Calculated properties

We ran ωB97M-V without VV10//ωB97X-D3(BJ) on gaseous Cr(CO)5(N2) (name: pentacarbonyl(dinitrogen)chromium) and found that its permanent dipole moment is 1.60 D.
We ran ωB97X-D3(BJ) on gaseous CrO2(CH3N(CH3)NH)Cl and found that its total dipole moment is 7.00 D.
We ran ωB97X-D3(BJ) on gaseous Rh(NH2)2Cl and found that its total dipole moment is 4.66 D.
When gaseous Ru(OH)3F2 is calculated with ωB97X-D3(BJ), the total dipole moment is 1.25 D.